Formula	Symmetry	System	Method	Atomic volume [Å^3/atom]
LaHfNbO6	P-31c	(0001) biaxial strain, ε = -1%	r²SCAN-L	14.1